DFT results

H-terminated Si(100)-(2×1) (one H per dimer atom), etch step (*Si)2(*SiH)SiF + HF(g) → (*Si)2SiF2 + *SiH2 (HF breaking the Si-Si dimer bond; biaxially strained by +2%), 1.23 nm² surface cell / transition-state theory on r²SCAN+rVV10 (remark: this method missed its lab check on barriers) / log10 of the elementary-step rate per free surface site in s⁻¹ from the gas at p = 1 Torr and T = 25 °C -14.1 / log10 of the elementary-step rate per free surface site in s⁻¹ from the gas at p = 1 Torr and T = 250 °C -6.7 / log10 of the elementary-step rate per free surface site in s⁻¹ from the gas at p = 1 Torr and T = 600 °C -2.6 / log10 of the rate constant in s⁻¹ for reaction from the adsorbed state at 25 °C -10.7 / log10 of the rate constant in s⁻¹ for reaction from the adsorbed state at 250 °C -0.8 / log10 of the rate constant in s⁻¹ for reaction from the adsorbed state at 600 °C 4.5
hydrogen-terminated Si(001)-2×1 surface, reaction SiH3CH3(g) + H* → SiH2CH3* + H2(g) (exchange with a surface group; the two bonds swap partners) at a surface Ge atom next to Si, 2.36 nm² supercell / transition-state theory on HSE06-D3(BJ)//r²SCAN+rVV10 with a ωB97M-V cluster correction (remark: not checked against measurements) / common logarithm of the reaction rate in s⁻¹ per open site under 1 Torr of reactant gas at 400 °C -12.0 / common logarithm of the reaction rate in s⁻¹ per open site under 1 Torr of reactant gas at 600 °C -8.4 / common logarithm of the reaction rate in s⁻¹ per open site under 1 Torr of reactant gas at 800 °C -6.1 / common logarithm of the reaction rate in s⁻¹ per open site under 1 Torr of reactant gas at 1000 °C -4.5 / log10 of the rate constant (s⁻¹) for reaction from the adsorbed state at 400 °C -4.1 / log10 of the rate constant (s⁻¹) for reaction from the adsorbed state at 600 °C -0.1
OH-terminated α-cristobalite SiO2(101) (4.9 single silanols/nm²), etch step (*O)3Si(OH) + HI(g) → (*O)3SiI + H2O(g) (HI replacing OH), 1.63 nm² surface cell / transition-state theory on RPBE//r²SCAN+rVV10 (remark: r2SCAN+rVV10 missed its lab check on barriers) / log10 of the gas-surface reaction rate per open site in s⁻¹ at 1 Torr and 25 °C, gas phase as the initial state -20.0 / log10 of the gas-surface reaction rate per open site in s⁻¹ at 1 Torr and 250 °C, gas phase as the initial state -10.6 / log10 of the gas-surface reaction rate per open site in s⁻¹ at 1 Torr and 600 °C, gas phase as the initial state -5.5